Computed values

At the HSE06@PBE level, zincblende Si0.5Ge0.5(110) in F-43m (4.0-Å-thick slab passivated with hydrogen) shows a theoretical lowest direct bandgap of 2.931 eV.